First-principles data

Hf0.25Zr0.75O2 with the monoclinic P21/c structure, Al acceptors on 6.25% of the cation sublattice, O-site vacancies (1.56%) providing charge compensation, stress-free, one quasi-random Zr23Hf7Al2O63 cell
functional: HSE06 on r2SCAN+rVV10 geometries
remark: not checked against measurements
offset of the highest occupied level from that of the polar Pca2_1 phase, aligned at the anions: 0.05 eV
CBM relative to the polar Pca21 phase's CBM, anion-aligned: 0.15 eV

aqueous cleavage of the Si-O bond of Si(OH)3-OGe(OH)3 (a cluster model of SiGe's oxide) by HF with HCl, 3 further explicit waters, etchant at 1 mol/L, its parts already together, associative path
functional: LC-ωPBE-D3(BJ)/SMD//B3LYP-D4
remark: this method missed its lab check
activation free energy at 25 °C (largest rise from the reactants or any earlier minimum): 59.6 kJ/mol
log10 of the Eyring rate constant per bond (s⁻¹) at 25 °C and 1 M preassociated etchant: 2.4